ZrTeHI (R3m), 2D form, 1-layer slab; r2SCAN-L; mean electron mass 1.38 m_e